DFT results

According to DFT-PBEsol, Fe$_{4}$PdAl$_{2}$ (No. 166) (pressure: 2 GPa) has an average volume per atom of 12 Å³/atom.